Within DFT (r2SCAN), triiron boride in No. 62 (+1% uniaxial strain along [001]) is found to have a net spin moment of 1.71 μ_B/atom.

Zr2Al3 in Fdd2 (-3% biaxial strain in the (001) plane) was studied in HSE12s, where its DOS within ~0.2 eV of E_F equals 0.419 states/eV per atom.

Cs2TaOBr5 in No. 107 was studied in rSCAN, where its directionally averaged hole effective mass (harmonic mean) equals 1.432 m_0.

Within MS-PBEl, Ti4RuAu in P4/mmm (+3.6% uniaxial strain along [001], other dimensions held) is found to have a DOS within ~0.2 eV of E_F of 0.572 states/eV per atom.

AuNi4 in No. 71 was studied in BEEF-vdW (remark: doubtful: it includes the strain energy of another functional's geometry), where its formation energy equals 0.10 eV/atom.

TiMnFePt in No. 216 (+2.25% biaxial strain in the (001) plane, other dimensions held) was studied in DFT (r2SCAN) (remark: doubtful), where its net spin moment equals 1.30 μ_B/atom.

Within DFT (r2SCAN), CdHgZnS3 in P3m1 (remark: without LO-TO splitting) is found to have a highest Γ-point phonon frequency of 326 1/cm.

Cd5HgSTe5 in No. 25 was studied in PET-OMat-S (machine-learned potential), where its compression modulus equals 36 GPa.

In5AlSb6 in No. 21 was studied in PET-MAD-S 1.6 (machine-learned potential), where its mean atomic volume equals 34.0 A^3/atom.

Within MS1, Cs2BaCdAs2 in No. 49 (remark: doubtful: it includes the strain energy of another functional's geometry) is found to have an energy difference ΔE with respect to the P-4m2 ordered configuration of 3.578 meV atom⁻¹.

Within DFT (PBEsol), Mn6NiBi2 in P-62m is found to have a mean atomic volume of 16.2 A^3/atom.

MgNiSn2O6 in No. 146 (spins alternating (10-10) planes) was studied in r²SCAN50, where its theoretical band-gap energy equals 7.89 eV.

potassium cyanide in No. 160 was studied in DFT (PBEsol), where its directionally averaged hole effective mass (harmonic mean) equals 3.232 m_0.

Within MACE-MPA-0 (machine-learned potential), Ag2CdSiO4 in No. 82 is found to have a G_Hill of 11.81 GPa, a Young's modulus E in the Hill approximation of 33.93 GPa, a single-crystal elastic constant C11 of 139.4 GPa, a single-crystal elastic constant C12 of 87.15 GPa, a single-crystal elastic constant C13 of 68.56 GPa and a single-crystal elastic constant C33 of 100.1 GPa.

Within HSE12s, tantalum in No. 223 is found to have a DOS within ~0.2 eV of E_F of 0.438 states/eV per atom.

SrPdH6 in No. 166 was studied in MACE-MPA-0+D3(BJ) (machine-learned potential), where its G_Hill equals 26.20 GPa, its Young's modulus E in the Hill approximation equals 66.05 GPa, its single-crystal elastic constant C11 equals 86.74 GPa, its single-crystal elastic constant C12 equals 26.59 GPa, its single-crystal elastic constant C13 equals 31.26 GPa and its single-crystal elastic constant C33 equals 64.41 GPa.

Co6BSnPb in No. 216 was studied in mTASK, where its net spin moment equals 1.02 μ_B/atom.

CoNi in No. 221 was studied in MEAM (force field), where its mean atomic volume equals 11.0 A^3/atom.

Within hybrid DFT (HSE06), α-germanium selenide (+0.75% uniaxial strain along [010]) is found to have a theoretical band-gap energy of 1.44 eV. When unstrained GeSe (orthorhombic, Pnma) is measured, the band gap is 1.16 eV.

Within PET-OMAD-S (machine-learned potential), Ag2HgGeSe2Te2 in No. 1 is found to have a mean atomic volume of 27.9 A^3/atom.

Within hybrid DFT (HSE06), Mg2Sc6O in Fm-3m (at 4.5 GPa) is found to have a theoretical band-gap energy of 0.00 eV.

Cd4Bi2O in No. 139 was studied in SevenNet-0 (machine-learned potential) (remark: doubtful: it relaxed to a cell whose proportions differ from the given one's by over 8%), where its mean atomic volume equals 24.6 A^3/atom.

MoCu3Te4 in No. 215 was studied in DFT (PBEsol), where its lattice constant a equals 5.774 Å, its ρ equals 6.877 g/cm³ and its mean NN distance equals 2.556 Å.

Within DFT (PBEsol), Sc2HfAs3 in I4/mmm is found to have a DOS within ~0.2 eV of E_F of 0.278 states/eV per atom.